Computed values

With RPBE//r2SCAN+rVV10, we obtain for the reaction Hf(CH3)2* + F* + Al(CH3)3(g) → Hf(CH3)3* + AlF(CH3)2(g) at a top Hf atom (originally bonded to 6 F) on HfF4(-111) (1.78 nm² cell) (remark: not checked against measurements) a ligand uptake energy (negative = exothermic) of 0.94 eV.
Calculations on an In atom (bonded to 6 O; 3.94 Å from the defect) at interstitial H (charge -1; as H on metal; nearest metals Ga at 1.6 Å, In at 2.8 Å, In at 3.1 Å, In at 3.3 Å and Ga at 3.3 Å) in amorphous In-Ga-Zn oxide (In:Ga:Zn = 4:1:1) with LAK on r2SCAN geometries (remark: such values missed their lab check, which had only other elements; a learned potential made the glass; usually not the lowest form at this charge) yield a ¹¹⁵In quadrupolar coupling constant C_Q of -159 MHz.
Calculations on BAs (F-43m) with 6.25% of the B atoms replaced by Si (2.3×10²¹ cm⁻³) (periodic charge-neutral doping, pristine r2SCAN lattice constants) with r2SCAN (remark: not checked against measurements) yield a Δ_SOC(EF − EC) for the undoped host with rigid bands at the same electron concentration n of 0.000 eV.
Calculations on an O atom (bonded to 2 Ga and 1 Zn; 3.54 Å from the defect) at an O vacancy with one H 2.2 Å away (charge -1; as H on metal; the missing O was bonded to 2 Ga and 1 Zn; the metals nearest to the vacant site are Ga at 1.6 Å, Zn at 1.7 Å, Ga at 2.7 Å, Zn at 3.1 Å and Zn at 3.2 Å) in a-InGaZnO (In:Ga:Zn = 1:1:2) with r2SCAN (remark: such values missed their lab check; a learned potential made the glass; metals trap two of the electrons, and in HSE06 such forms are almost never as stable as charge +1; includes a lasting rearrangement of the glass) yield a ¹⁷O quadrupolar coupling constant C_Q of 5.18 MHz and a quadrupolar asymmetry of 0.58.
Calculations on the reaction F* + BF2* → BF3 (ligand's removal by a reducing agent's fragment; following BF3 → BF2* + F*; the grafted B is bonded to one Al of the surface) on clean Al(111) (slab model with a 1.10 nm² lateral cell) with transition-state theory on rev-vdW-DF2//r2SCAN+rVV10 (remark: not checked against measurements) yield a log₁₀ of the first-order rate constant for barrier crossing at 100 °C, in s⁻¹ of 11.4, a log₁₀ of the first-order rate constant for barrier crossing at 200 °C, in s⁻¹ of 11.5, a log₁₀ of the first-order rate constant for barrier crossing at 300 °C, in s⁻¹ of 11.6 and a log₁₀ of the first-order rate constant for barrier crossing at 400 °C, in s⁻¹ of 11.7.
With binary-encounter-Bethe (BEB) theory on G0W0 levels//ωB97X-D3(BJ), we obtain for gaseous LuF3 (name: lutetium trifluoride) (remark: not checked against measurements) a maximum of the total ionization cross section σ_ion(E) for electron collisions of 7.62 Å² and an electron energy at which the ionization cross section peaks of 126 eV.
Calculations on the gas-phase dissociative ionization e⁻ + TeCl(NHtBu) → Te(NHtBu)⁺ + Cl + 2 e⁻ with ωB97M-V//ωB97X-D3(BJ) (remark: not checked against measurements; a ground state's spin is unsure; spin-contaminated) yield a thermochemical reaction threshold ΔE(0 K) of 10.28 eV.
Calculations on Fe incorporated on the Si sublattice (Fe_Si) in zinc-blende Si0.5Ge0.5 in F-43m, #216 (ordered alloy, ground-state structure in each charge state) with HSE06 (remark: the spin is unsure; not checked against measurements) yield an algebraically smallest eigenvalue of Pij, the elastic dipole tensor, in the 0 charge state (positive if the crystal expands) of -3.4 eV, an intermediate eigenvalue of the elastic dipole tensor in charge state 0 (positive for lattice expansion) of 4.4 eV and a highest principal component of the elastic dipole tensor, P_max (charge state 0, positive for expansion of the host) of 4.4 eV.
Calculations on the complex formed by Sr incorporated on the Hf sublattice and Ta incorporated on the Hf sublattice (Sr_Hf–Ta_Hf) in ordered Hf0.5Zr0.5O2 in Pc, #7 (polar orthorhombic phase, Hf and Zr in alternate (001) planes, charge 0, spin 1/2, about C1 symmetry, nucleus: Hf with 7 O at 2.03 to 2.26 Å, 2.08 Å from the atom with the most spin) with DD-PBE0 on HSE06 geometries (remark: this charge is never the stable one) yield a Voronoi spin population of the atom of -0.013 electrons.
With r2SCAN, we obtain for an O atom (bonded to 2 Ga and 1 Zn; 3.45 Å from the defect) at interstitial H (charge +1; as a hydroxyl; nearest metals Zn at 2.5 Å, Ga at 2.5 Å, Zn at 2.6 Å, Zn at 2.9 Å and Zn at 3.1 Å) in amorphous GaZnO_x (Ga/Zn = 1/2) (remark: such values missed their lab check; a learned potential made the glass) a ¹⁷O quadrupolar coupling constant C_Q of 4.97 MHz and a quadrupolar asymmetry of 0.34.
Calculations on carbon interstitial close to the amorphous SiO2/amorphous InGaZnO4 interface (1.4 Å into the amorphous InGaZnO4 from interface 2, bonded to 1 Ga + 2 O at charge +2, bonded to 2 O + 1 Zn at charge 0, Fermi level at the VBM of amorphous InGaZnO4, against graphite) with HSE06 (remark: one site in one model; includes a wider rearrangement of the stack; the defect moves or rebonds away from this site; not converged with the cell's size; not checked against measurements) yield an E^f (q = 0) of 1.94 eV.
Calculations on the ligand transfer F* + HfCl4 → Cl* + HfFCl3, which hands Cl to a top Zn atom (originally bonded to 4 F and 1 O) on fluorinated wurtzite ZnO(10-10), with 11.9 F per nm² (1.34 nm² cell) with HSE06-D3(BJ)//r2SCAN+rVV10 (remark: r2SCAN+rVV10 missed its lab check on barriers; a higher saddle may lie on the way; the saddle may be that of another motion; the surface is metastable, as it has a lower form) yield an intrinsic barrier from the adsorbed state of 0.45 eV, an energy of the transition state relative to the isolated reactants of -1.59 eV and a reverse activation barrier relative to the adsorbed products of 0.54 eV.
With harmonic transition-state theory on r2SCAN+rVV10//rev-vdW-DF2, we obtain for the cleavage of adsorbed Ni(CH2CHCH2)2 to adsorbed Ni(CH2CHCH2)(CH2CCH2) plus adsorbed H on Ni-terminated δ-Ni2Si(100) (b < a < c) precovered to 22.9 Ni per nm² (slab area 1.05 × 10⁻¹⁴ cm² per cell) (remark: the same calculation in rev-vdW-DF2 missed its lab check on clean surfaces' barriers; may include the slab's own magnetism; the program warned about an electronic state; only an estimate, as no saddle converged; may be too fast, as any rise to the separated fragments isn't counted) a log10 of the fraction of gas-phase collisions with the surface that lead to reaction at 300 °C of 0.0.
Calculations on a Ga atom (bonded to 4 O; 3.25 Å from the defect) at an O vacancy with one H 2.2 Å away (charge -1; as H on metal; the missing O was bonded to 2 In and 1 Zn; the metals nearest to the vacant site are In at 1.6 Å, Zn at 1.7 Å, In at 2.4 Å, Ga at 3.3 Å and In at 3.5 Å) in a-InGaZnO (In:Ga:Zn = 3:1:1) with r2SCAN (remark: not checked against measurements; a learned potential made the glass; it may ionize in a larger cell; metals trap two of the electrons, and in HSE06 such forms are almost never as stable as charge +1; without the cell's charged background, about 0.2 eV higher per unit of positive charge; with the core hole its sign may differ) yield a Ga 1s XPS binding energy shift (initial-state approximation) referenced to the mean of all Ga sites in the defect-free film of -0.07 eV and an initial-state chemical shift of the Ga 1s XPS binding energy from the same atom's defect-free value of -0.03 eV.
Calculations on the complex formed by B incorporated on the Ga sublattice and Mn incorporated on the Ga sublattice (B_Ga–Mn_Ga) in wurtzite GaN (charge +2, Cs symmetry, local vibrational mode: the highest of 8 found about its light atoms) with r2SCAN yield a ¹¹B→¹⁰B isotope shift of the harmonic frequency for the defect's B atom of 30.9 1/cm.
Calculations on a C interstitial defect (C_i) in ordered ZnSe0.25S0.75 in P-43m, #215 (chemically ordered alloy) with r2SCAN yield a Bader charge on C for defect charge state q = +2 of -0.96 e, a Bader charge on C for defect charge state q = +1 of -0.95 e, a Bader charge on C for defect charge state q = 0 of -0.79 e and a Bader charge on C for defect charge state q = -1 of -0.84 e.